Task: estimate the AM05 result for Ti₃MoNi₂ (P4/mmm, #123).
Answer: average DOS within approximately ±0.4 eV of the Fermi level 1.113 states/eV per atom

Q: What does r2SCAN meta-GGA give for Pd6Au2Mg3Cd (I4mm)?
A: The average DOS within approximately ±0.4 eV of the Fermi level is 0.277 states/eV per atom.